Calculated properties

TiTaAl2 in Pmmm, point defect Mo_Ta, 1/8 substitution | DFT (r2SCAN) (remark: doubtful: it includes the strain energy of another functional's geometry) | substitution energy: 0.16 eV
IrPt3Si4 in Pm, point defect Sb_Si (site 4 of 4), 1/16 substitution | DFT (r2SCAN) (remark: doubtful: it includes the strain energy of another functional's geometry) | substitution energy: 1.85 eV